Rh3InSnSe2 [R-3m] by r²SCAN -> square root of the c-axis mean-square displacement (MSD) of Se at 298 K 0.069 Å, rms displacement of Se perpendicular to c at 298 K 0.092 Å
CuS3O9 [Cc] by r²SCAN -> Cu phonon band center 186 cm-1, S phonon band center 571 cm-1, O phonon band center 492 cm-1